Calculated properties

Mg2GeS2Cl2 (P21/m) by r2SCAN meta-GGA → calculated energy band gap 1.5 eV